Computed values

ordered InAs0.5Sb0.5 (R-3m, rhombohedral), v(In)⁰, 28-atom cell, from the pure elements
functional: MACE-MPA-0 (machine-learned potential)
formation energy E_f: 0.58 eV

cubic rubidium cadmium fluoride (Pm-3m, cubic), Cd(i)⁰, 40-atom cell, from the pure elements
functional: PET-OMat-S (machine-learned potential)
formation energy E_f: 2.81 eV